DFT results

rhombohedral barium titanium oxide (R3m, no. 160), Pt dopant on a Ti site by hybrid DFT (HSE06) (remark: a charge may not be stable) -> ZPL for capture of a valence-band hole (initial charge state -1) 2.90 eV, lattice reorganization energy λ (h⁺ capture, initial q = -1) 1.36 eV, mean phonon energy E_ph for capture of a hole by the -1 charge state 72 meV, lower-bound estimate of the Huang–Rhys parameter S for hole trapping in charge state -1 18.9, classical hole capture barrier from the configuration coordinate diagram (initial charge -1) 0.44 eV, luminescence peak if a centre of charge -1 captures a hole radiatively 1.54 eV
ordered Mg0.5Zn0.5O (Pmc21, no. 26), Rh dopant on a Zn site, ordered phase of the alloy by r2SCAN with HSE06 band edges -> ZPL for capture of a valence-band hole (initial charge state 0) 2.14 eV, lattice reorganization energy λ (h⁺ capture, initial q = 0) 1.12 eV, classical hole capture barrier from the configuration coordinate diagram (initial charge 0) 0.23 eV
fluorite cerium(IV) oxide, P interstitial by r2SCAN with HSE06 band edges (remark: a lower state may be missing) -> ZPL for capture of a valence-band hole (initial charge state +1) 2.50 eV, lattice reorganization energy λ (h⁺ capture, initial q = +1) 0.38 eV, mean phonon energy E_ph for capture of a hole by the +1 charge state 53 meV, lower-bound estimate of the Huang–Rhys parameter S for hole trapping in charge state +1 7.0, classical hole capture barrier from the configuration coordinate diagram (initial charge +1) 3.00 eV, emission bandwidth at 300 K for hole capture by a center of charge +1 0.38 eV
tetragonal hafnium dioxide, Rh dopant on a Hf site by r2SCAN with HSE06 band edges -> zero-phonon line energy E_ZPL for capture of an electron by the defect with charge 0 3.76 eV, structural relaxation energy after a defect of charge 0 captures an electron 0.94 eV, ⟨ħω⟩ (e⁻ capture, initial q = 0) 72 meV, classical electron capture barrier ΔE_b (initial charge 0) 2.13 eV, emission bandwidth at 300 K for electron capture by a center of charge 0 0.65 eV
zircon (ZrSiO4), Co interstitial by hybrid DFT (HSE06) (remark: a lower state may be missing; this method missed its lab check on levels) -> zero-phonon line energy E_ZPL for capture of an electron by the defect with charge +2 3.33 eV, structural relaxation energy after a defect of charge +2 captures an electron 1.02 eV, ⟨ħω⟩ (e⁻ capture, initial q = +2) 72 meV, lower bound on the HR factor for electron capture at charge +2 14.2, classical electron capture barrier ΔE_b (initial charge +2) 1.30 eV, luminescence band maximum for radiative capture of an electron by the defect with charge +2 2.31 eV
ordered Mg0.25Zn0.75Se (P-43m, no. 215), Sc dopant on a Zn site, ordered phase of the alloy by r2SCAN with HSE06 band edges + a polaron self-interaction correction (remark: this method missed its lab check on levels) -> ZPL for capture of a valence-band hole (initial charge state 0) 2.31 eV, lattice reorganization energy λ (h⁺ capture, initial q = 0) 0.27 eV, mean phonon energy E_ph for capture of a hole by the 0 charge state 26 meV, lower-bound estimate of the Huang–Rhys parameter S for hole trapping in charge state 0 10.3, classical hole capture barrier from the configuration coordinate diagram (initial charge 0) 3.79 eV, emission bandwidth at 300 K for hole capture by a center of charge 0 0.29 eV
3R-MoS2 (R3m), Ca on Mo's site by DD-RSH-CAM -> zero-phonon line energy E_ZPL for capture of an electron by the defect with charge -1 0.66 eV, structural relaxation energy after a defect of charge -1 captures an electron 0.04 eV, luminescence band maximum for radiative capture of an electron by the defect with charge -1 0.63 eV, emission bandwidth at 300 K for electron capture by a center of charge -1 0.10 eV
ordered Ga0.25Al0.75P (P-43m, no. 215), Co dopant on a Ga site, ordered phase of the alloy by r2SCAN with HSE06 band edges (remark: this method missed its lab check on levels) -> zero-phonon line energy E_ZPL for capture of an electron by the defect with charge 0 1.63 eV, structural relaxation energy after a defect of charge 0 captures an electron 0.30 eV, ⟨ħω⟩ (e⁻ capture, initial q = 0) 40 meV, lower bound on the HR factor for electron capture at charge 0 7.7, classical electron capture barrier ΔE_b (initial charge 0) 1.45 eV, emission bandwidth at 300 K for electron capture by a center of charge 0 0.32 eV
Si2CN4 (silicon carbodiimide nitride) (Aea2, no. 41), Pt dopant on a C site by hybrid DFT (HSE06) -> ZPL for capture of a valence-band hole (initial charge state -1) 3.10 eV, lattice reorganization energy λ (h⁺ capture, initial q = -1) 1.53 eV, mean phonon energy E_ph for capture of a hole by the -1 charge state 66 meV, classical hole capture barrier from the configuration coordinate diagram (initial charge -1) 0.40 eV, luminescence peak if a centre of charge -1 captures a hole radiatively 1.56 eV, emission bandwidth at 300 K for hole capture by a center of charge -1 0.81 eV
ordered Ga0.875Al0.125As (F-43m, no. 216), Bi dopant on an Al site, ordered phase of the alloy by DD-RSH-CAM -> ZPL for capture of a valence-band hole (initial charge state 0) 0.94 eV, lattice reorganization energy λ (h⁺ capture, initial q = 0) 0.17 eV, mean phonon energy E_ph for capture of a hole by the 0 charge state 22 meV, lower-bound estimate of the Huang–Rhys parameter S for hole trapping in charge state 0 7.6, classical hole capture barrier from the configuration coordinate diagram (initial charge 0) 0.92 eV, luminescence peak if a centre of charge 0 captures a hole radiatively 0.78 eV
zinc-blende aluminum monophosphide, Mn dopant on an Al site by hybrid DFT (HSE06) (remark: this method missed its lab check on levels) -> zero-phonon line energy E_ZPL for capture of an electron by the defect with charge 0 1.61 eV, structural relaxation energy after a defect of charge 0 captures an electron 0.20 eV, ⟨ħω⟩ (e⁻ capture, initial q = 0) 45 meV, lower bound on the HR factor for electron capture at charge 0 4.4, classical electron capture barrier ΔE_b (initial charge 0) 2.47 eV, luminescence band maximum for radiative capture of an electron by the defect with charge 0 1.41 eV
ordered Hf0.5Zr0.5O2 (Cmmm, no. 65), Re dopant on a Zr site by r2SCAN with HSE06 band edges -> zero-phonon line energy E_ZPL for capture of an electron by the defect with charge +1 2.82 eV, structural relaxation energy after a defect of charge +1 captures an electron 0.94 eV, ⟨ħω⟩ (e⁻ capture, initial q = +1) 81 meV, lower bound on the HR factor for electron capture at charge +1 11.5, classical electron capture barrier ΔE_b (initial charge +1) 0.95 eV, emission bandwidth at 300 K for electron capture by a center of charge +1 0.68 eV
ordered ZnSe0.25S0.75 (P-43m, no. 215), W dopant on a Zn site, ordered phase of the alloy by r2SCAN with HSE06 band edges -> ZPL for capture of a valence-band hole (initial charge state +1) 1.55 eV, lattice reorganization energy λ (h⁺ capture, initial q = +1) 0.54 eV, mean phonon energy E_ph for capture of a hole by the +1 charge state 32 meV, lower-bound estimate of the Huang–Rhys parameter S for hole trapping in charge state +1 16.8, classical hole capture barrier from the configuration coordinate diagram (initial charge +1) 0.47 eV, emission bandwidth at 300 K for hole capture by a center of charge +1 0.42 eV
ordered AlSb0.5As0.5 (P-4m2, no. 115), Ti interstitial, ordered phase of the alloy by hybrid DFT (HSE06) (remark: a lower state may be missing; this method missed its lab check on levels) -> zero-phonon line energy E_ZPL for capture of an electron by the defect with charge +2 0.83 eV, structural relaxation energy after a defect of charge +2 captures an electron 0.12 eV, ⟨ħω⟩ (e⁻ capture, initial q = +2) 35 meV, lower bound on the HR factor for electron capture at charge +2 3.4, classical electron capture barrier ΔE_b (initial charge +2) 1.07 eV, luminescence band maximum for radiative capture of an electron by the defect with charge +2 0.71 eV
ordered In0.25Al0.75P (P-43m, no. 215), Zr dopant on an In site, ordered phase of the alloy by DD-RSH-CAM (remark: this method missed its lab check on levels) -> ZPL for capture of a valence-band hole (initial charge state 0) 1.80 eV, lattice reorganization energy λ (h⁺ capture, initial q = 0) 0.14 eV, mean phonon energy E_ph for capture of a hole by the 0 charge state 45 meV, lower-bound estimate of the Huang–Rhys parameter S for hole trapping in charge state 0 3.2, classical hole capture barrier from the configuration coordinate diagram (initial charge 0) 4.81 eV, luminescence peak if a centre of charge 0 captures a hole radiatively 1.66 eV
cubic dysprosium(III) oxide, Cr interstitial by r2SCAN with HSE06 band edges (remark: a lower state may be missing; an unsure finite-size correction) -> ZPL for capture of a valence-band hole (initial charge state +2) 3.18 eV, lattice reorganization energy λ (h⁺ capture, initial q = +2) 1.63 eV, mean phonon energy E_ph for capture of a hole by the +2 charge state 46 meV, lower-bound estimate of the Huang–Rhys parameter S for hole trapping in charge state +2 35.3, classical hole capture barrier from the configuration coordinate diagram (initial charge +2) 0.37 eV, emission bandwidth at 300 K for hole capture by a center of charge +2 0.77 eV